DFT results

formula; space group; case; theory; remark; result
gallium nitride (GaN); P63mc, No. 186; O_N at the perfect basal screw dislocation, Burgers vector 1/3⟨11-20⟩, line along ⟨11-20⟩, core structure: shuffle set, in the middle of a six-membered ring, one defect per 12.7 Å of line; r²SCAN; -; "nearest-neighbour distance of O in the bulk, charge state +1 2.03 Å; Löwdin charge of O in the bulk, charge state +1 -0.66 e"
SiC; F-43m; O on C's site at the C core of the Lomer edge dislocation, Burgers vector 1/2⟨110⟩, line along ⟨110⟩, glide plane (001), core structure: 5/7 ring, one defect per 12.3 Å of line; r²SCAN; the crystal between the cell's cores is strongly sheared; "nearest-neighbour distance of O in the bulk, charge state +2 2.00 Å; Löwdin charge of O in the bulk, charge state +2 -0.68 e"